Task: estimate the r²SCAN+rVV10 result for monoclinic Ag2Au2Sn [Cm].
Answer: density of states within about 0.4 eV of the Fermi level 0.275 states/eV per atom

Q: What does DFT-PBEsol give for hexagonal SrMgOTe [P63mc]?
A: The formation energy is -1.9 eV per atom.